Calculated properties

| Compound | Case | Method | Remark | Result |
|---|---|---|---|---|
| gas-phase formation of Mo(CH3)I3 and Al(CH3)2I from MoI4 and Al(CH3)3 via ligand exchange | - | ωB97M-V on a saddle from the learned potential OrbMol-v2 | not checked against measurements; DFT didn't confirm this saddle | transition-state electronic energy relative to the separated reactants (triplet path) -30.3 kJ/mol |
| the gas-phase ligand exchange RuOF4 + BH3 → RuH(O)F3 + BH2F | - | ωB97M-V on a saddle from the learned potential OrbMol-v2 | not checked against measurements; DFT didn't confirm this saddle | singlet TS electronic energy with respect to the isolated reactants -20.3 kJ mol⁻¹ |
| the gas-phase abstraction SiH3N(CH3)2 + Cl → SiH2N(CH3)2 + HCl | - | PBE0-D3(BJ) on a saddle from the learned potential OrbMol-v2 | not checked against measurements; DFT didn't confirm this saddle | electronic energy of the doublet transition state relative to the separated reactants -9.5 kJ mol⁻¹ |
| gas-phase oxidative addition MoCp(CO)(NO) + H2 → MoH2Cp(CO)(NO) | - | PBE0-D3(BJ) on a saddle from the learned potential OrbMol-v2 | not checked against measurements; DFT didn't confirm this saddle | saddle-point electronic energy relative to the reactant asymptote on the singlet PES (step 1 of 2) -2.9 kJ mol⁻¹; saddle-point electronic energy relative to the reactant asymptote on the singlet PES (step 2 of 2) -115.4 kJ mol⁻¹ |
| the gas-phase insertion MoO2I2 + SiF2 → MoO2(SiF2I)I | - | ωB97M-V on a saddle from the learned potential OrbMol-v2 | not checked against measurements; DFT didn't confirm this saddle | saddle-point electronic energy relative to the reactant asymptote on the singlet PES (step 1 of 2) -9.7 kJ mol⁻¹; saddle-point electronic energy relative to the reactant asymptote on the singlet PES (step 2 of 2) -54.2 kJ mol⁻¹ |
| the gas-phase oxidative addition IrCl3 + H2 → IrH2Cl3 | - | r²SCAN-D4 on a saddle from the learned potential OrbMol-v2 | not checked against measurements; DFT didn't confirm this saddle; strong spin-orbit coupling is left out | saddle-point electronic energy relative to the reactant asymptote on the singlet PES (step 1 of 2) 31.0 kJ mol⁻¹ |
| gas-phase ligand exchange SiH(N(CH3)2)3 + Al(CH3)3 → Si(CH3)(N(CH3)2)3 + AlH(CH3)2 | - | PBE0-D3(BJ) on a saddle from the learned potential OrbMol-v2 | not checked against measurements; DFT didn't confirm this saddle | singlet TS electronic energy with respect to the isolated reactants 37.1 kJ mol⁻¹ |
| Al(CH3)2Cl + SiF2 → Al(SiF2CH3)(CH3)Cl (insertion, gas phase) | - | PW6B95-D3(BJ) on a saddle from the learned potential OrbMol-v2 | not checked against measurements; DFT didn't confirm this saddle | singlet TS electronic energy with respect to the isolated reactants -32.5 kJ mol⁻¹ |
| NiCl2 + H2 → NiH2Cl2 (gas phase, oxidative addition) | - | PBE0-D3(BJ) on a saddle from the learned potential OrbMol-v2 | not checked against measurements; DFT didn't confirm this saddle | transition-state electronic energy relative to the separated reactants (quintet path, step 1 of 2) 492.4 kJ/mol; transition-state electronic energy relative to the separated reactants (quintet path, step 2 of 2) 388.5 kJ/mol |
| gas-phase formation of IrH(CO)3 and CH2CHCH2SiH2SiH3 from Ir(CH2CHCH2)(CO)3 and Si2H6 via ligand exchange | - | PBE0-D3(BJ) on a saddle from the learned potential OrbMol-v2 | not checked against measurements; DFT didn't confirm this saddle | saddle-point electronic energy relative to the reactant asymptote on the singlet PES (step 1 of 2) 30.4 kJ mol⁻¹ |
| gas-phase conversion of MoOCl4 to MoO(SiH3)Cl3 via silylation by Si2H6 with release of SiH3Cl | - | ωB97M-V on a saddle from the learned potential OrbMol-v2 | not checked against measurements; DFT didn't confirm this saddle | singlet TS electronic energy with respect to the isolated reactants 159.7 kJ mol⁻¹ |
| TiCl4 + SiF2 → Ti(SiClF2)Cl3 (insertion, gas phase) | - | r²SCAN-D4 on a saddle from the learned potential OrbMol-v2 | not checked against measurements; DFT didn't confirm this saddle | singlet TS electronic energy with respect to the isolated reactants -12.9 kJ mol⁻¹ |
| gas-phase ligand exchange Ir(C2H4)2Cp + Al(CH3)3 → Ir(C2H4)2(CH3) + Al(CH3)2Cp | - | PBE0-D3(BJ) on a saddle from the learned potential OrbMol-v2 | not checked against measurements; DFT didn't confirm this saddle | saddle-point electronic energy relative to the reactant asymptote on the singlet PES (step 1 of 2) 130.0 kJ mol⁻¹ |
| gas-phase abstraction Ir(MeCp)(chd) + Cl → Ir(cyclo[C(CH2)CHCHCHCH])(chd) + HCl | chd: 1,3-cyclohexadiene | r²SCAN-D4 on a saddle from the learned potential OrbMol-v2 | not checked against measurements; DFT didn't confirm this saddle | electronic energy of the doublet transition state relative to the separated reactants -77.5 kJ mol⁻¹ |
| reaction of TiBr4 with HCOOH to form Ti(HCOO)Br3 and HBr in the gas phase | - | PW6B95-D3(BJ) on a saddle from the learned potential OrbMol-v2 | not checked against measurements; DFT didn't confirm this saddle | singlet TS electronic energy with respect to the isolated reactants 27.6 kJ mol⁻¹ |
| gas-phase ligand exchange Pt(CH3)2(cod) + AlH3 → PtH(CH3)(cod) + AlH2(CH3) | cod: 1,5-cyclooctadiene | ωB97M-V on a saddle from the learned potential OrbMol-v2 | not checked against measurements; DFT didn't confirm this saddle | saddle-point electronic energy relative to the reactant asymptote on the singlet PES (step 2 of 2) -85.9 kJ mol⁻¹ |